DFT results

| formula | space group | system | theory | remark | defect formation energy [eV] |
|---|---|---|---|---|---|
| CdSb$_{6}$S$_{8}$I$_{4}$ | P-1, No. 2 | neutral v$_{Sb}$ center (site 2 of 3), vs. pure elements, 38 atoms/cell | HSE06 | doubtful: it includes the strain energy of another functional's geometry | 2.48 |